{"compound": "TaIr", "space_group": "P4/nmm", "method": "DFT (LDA)", "DOS within ~0.2 eV of E_F [states/eV per atom]": 0.862, "Fermi-surface average of v_F [10⁵ m/s]": 4.239}
{"compound": "HgInGa4Se8", "space_group": "No. 111", "system": "-1% biaxial strain in the (001) plane", "method": "DFT (PBEsol)", "V/N [Å³/atom]": 25.7}